Simulation summary

Task: estimate the HSEsol result for zinc blende AlAs.
Answer: theoretical bandgap 1.99 eV
In experiments on it, the band gap is 2.23 eV (zincblende, 0 K).

Task: estimate the G0W0 from r²SCAN result for NaBaAlH6 (F-43m, cubic).
Answer: offset of the lowest direct bandgap above the fundamental bandgap in one-shot GW before excitonic corrections 0.51 eV